DFT results

## Ti3CuGa3 (space group C2/m), (001) surface, 13.4 Å film
LDA results
DOS within ~0.2 eV of E<sub>F</sub>: 0.796 states/eV per atom

## L12 Pt3In (space group Pm-3m), Ge substituting for In, 1 in 8
r2SCAN results
substitution energy: 0.77 eV

## monoclinic HPbOI (space group C2/m, monoclinic), 2D sheet, layer count 3
r2SCAN+rVV10 results
thickness d from the bottommost to the topmost atom: 17.75 angstrom
mean layer spacing: 6.786 angstrom

## trigonal TaWMo<sub>3</sub>N<sub>5</sub> (space group P3m1, trigonal), hafnium substituting for tungsten, 1 in every 4 substituted
HSE06 results
remark: doubtful: the cell isn't fully relaxed
DOS within ~0.4 eV of E<sub>F</sub>: 0.308 states/eV per atom

## tetragonal VFe<sub>2</sub>Pt<sub>3</sub> (space group P4/mmm, tetragonal)
PBEsol+DMFT results
calculated E<sub>g</sub>: 0.00 eV

## alpha-quartz SiO2 (space group P3221), Re substituting for Si, 1 in 9
r2SCAN results
total magnetic moment per cell: 1 Bohr magnetons

## orthorhombic Ag<sub>3</sub>PS<sub>4</sub> (space group Pmn2<sub>1</sub>, orthorhombic), chromium substituting for phosphorus, 1 in every 4 substituted
BEEF-vdW results
total magnetic moment per cell: 0.999 Bohr magnetons
largest atomic spin magnetic moment: 1.170 Bohr magnetons

## tetragonal CaSc<sub>2</sub>Pt<sub>3</sub> (space group P4/mmm, tetragonal), strontium substituting for calcium, 1 in every 4 substituted
r2SCAN results
substitution energy: 0.47 eV

## triclinic Au<sub>3</sub>Ge<sub>2</sub> (100) (space group P-1, triclinic), 14.7 Å thick film
r2SCAN results
vacuum work function: 4.77 eV

## rhombohedral Ge<sub>13</sub>Si (space group R3, rhombohedral)
r2SCAN results
calculated largest gap near E<sub>F</sub>: 0.529 eV
calculated HOMO-LUMO gap: 0.529 eV

## tetragonal AgInGa<sub>2</sub> (space group P4/mmm, tetragonal), gold substituting for silver, 1 in every 8 substituted
LDA results
DOS within ~0.4 eV of E<sub>F</sub>: 0.357 states/eV per atom

## SrZnGa (space group P63/mmc), Ag substituting for Zn, 1 in 8
r2SCAN results
substitution energy: 0.10 eV